compound; system; theory; remark; mean NN distance dNN of Ge [Å]; d_min(Ge–NN) [Å]; max. Ge NN distance [Å]; displacement of the Ge atom from its ideal lattice site [Å]; average nearest-neighbor distance of the replaced atom in the undoped crystal [Å]
hexagonal 2H-MoTe₂ (P63/mmc) with Te sites 2.08% occupied by Ge (5.4×10²⁰ dopants/cm³); bulk layered crystal, periodic array of neutral dopants, at the undoped r2SCAN+rVV10 lattice, site symmetry 3m; r2SCAN+rVV10; not checked against measurements; 2.573; 2.510; 2.763; 0.69; 2.722